Calculated properties

compound & space group & system & functional & remark & highest Γ-point phonon frequency [cm-1] \\
\hline
orthorhombic S1 Se2 Y2 & Immm & - & PBEsol & without LO-TO splitting & 266 \\
orthorhombic Ga2 Mg5 Ti1 & C222 & - & PBEsol & without LO-TO splitting & 302 \\
monoclinic Ga1 Ge2 O7 Sc1 & C2 & - & SevenNet-l3i5 (machine-learned potential) & without LO-TO splitting & 896 \\
CdCo2P2 & I4/mmm & - & PBEsol & without LO-TO splitting & 480 \\
Mg2NiPd & Fm-3m & - & PBEsol & without LO-TO splitting & 309 \\
hexagonal Ba1 Cu1 In1 & P-6m2 & - & PET-MAD-S 1.6 (machine-learned potential) & without LO-TO splitting & 149 \\
orthorhombic Au1 Bi1 Rb2 & Cmcm & - & MACE-MPA-0 (machine-learned potential) & without LO-TO splitting & 146 \\
rhombohedral Mg2 S7 Zn5 & R3m & - & PET-OMat-S (machine-learned potential) & without LO-TO splitting & 389 \\
cubic Co1 V1 & Pm-3m & - & r2SCAN & without LO-TO splitting & 236 \\
SrMgIn2 & Fm-3m & - & LDA & without LO-TO splitting & 155 \\
cubic Ge1 Ti7 & Pm-3 & - & r2SCAN & without LO-TO splitting & 304 \\
trigonal Cd5 Se4 Te2 Zn1 & P3m1 & - & r2SCAN & without LO-TO splitting & 219 \\
tetragonal La2 Mn2 O3 Te2 & I4/mmm & -2.4% biaxial strain parallel to (100) & PBEsol & without LO-TO splitting & 435 \\
YRhIn2 & Cmcm & +1.6% biaxial strain in the (100) plane, other dimensions held & CHGNet 0.3.0 (machine-learned potential) & without LO-TO splitting & 120 \\
Er2Ni2Sn & Immm & - & SevenNet-l3i5 (machine-learned potential) & not the ground state; without LO-TO splitting & 204 \\
ScPdGa5 & P4/mmm & - & PET-OMat-S (machine-learned potential) & without LO-TO splitting & 228 \\
tetragonal Ag2 Ga1 Sc1 & P4/mmm & - & HSE12 & without LO-TO splitting & 216 \\
orthorhombic Ni1 Pt1 Ru4 & Cmmm & - & HSE06 & without LO-TO splitting & 279 \\
rhombohedral Ba1 Cs1 F3 & R3c & lattice fixed to that of FrBaF3 & HSE06 & without LO-TO splitting & 359 \\
hexagonal Ga2 Ni1 Zr6 & P-62m & pressurized to 4 GPa & PBEsol & without LO-TO splitting & 234 \\
cubic Mo1 Si1 & Pm-3m & - & rev-vdW-DF2 & without LO-TO splitting & 271 \\
cubic ordered Cs0.75Na0.25Au & Pm-3m & - & PBEsol & without LO-TO splitting & 73 \\
cubic Al3 Ni5 & Im-3m & - & MACE-MPA-0 (machine-learned potential) & without LO-TO splitting & 354 \\
tetragonal Lu1 Mn3 Ti2 & P4/mmm & - & MACE-MPA-0 (machine-learned potential) & without LO-TO splitting & 206 \\